Calculated properties

Experiment gives ZrO2 (monoclinic, P21/c) a mean surface energy of 3.4 J/m² (surface enthalpy, anhydrous surface, averaged over facets, calorimetry on nanoparticles). When the (110) surface plane of zirconium oxide ZrO2 (C2/m, #12) is calculated with r2SCAN, the surface energy σ is 0.92 J m⁻². We ran r2SCAN on the titanium nickel germanide Ti2NiGe2 (P63/mmc, #194) and found that its net magnetic moment μ is 0.00 μB/atom. We ran r²SCAN+rVV10 on the barium indium bismuth antimonide BaIn2BiSb (R-3m, #166) and found that its heat of formation is -0.59 eV per atom. When Sr5C2Te (Pmm2, #25) is calculated with r2SCAN, the net magnetic moment μ is 0.00 μB/atom. When the vanadium rhenium oxide V2ReO7 (Pa-3, #205) is calculated with HSE06, the maximum local magnetic moment is 1.23 μ_B and the saturation magnetization is 0.00 T. When the manganese hafnium tin oxide Mn2HfSnO6 (R3, #146) is calculated with r²SCAN+U+rVV10, the V/N is 12.1 Å³/atom. We ran r2SCAN on the magnesium tantalum oxide MgTa2O5 (C2/m, #12) and found that its heat of formation is -2.80 eV per atom. When intermetallic CaYPt2 (Cmcm, #63) is calculated with r2SCAN, the heat of formation is -1.14 eV per atom. We ran r2SCAN on intermetallic TiFePd6 (P63/mmc, #194) and found that its incompressibility is 191 GPa. We ran the learned potential PET-OMATPES, at its own relaxed structure and not DFT's on the aluminum chromium selenide AlCrSe3 (C2/m, #12) and found that its volume V after geometry optimisation with a machine-learned force field is 24.64 Å³/atom, its formation energy from a machine learning potential at its own optimized geometries is -0.950 eV per atom and its energy relative to competing phases from a machine-learning potential at its own optimized geometries is 57 meV/atom. When Fe2Ru3RhSn2 (Pn-3m) is calculated with r2SCAN, the incompressibility is 216 GPa. We ran r²SCAN+U on the molybdenum oxide Mo3O5 (C2/m, #12) and found that its maximum local magnetic moment is 1.66 μ_B, its saturation magnetization is 0.00 T and its energy by which FM order is favored over the best competing order is -191 meV per magnetic atom.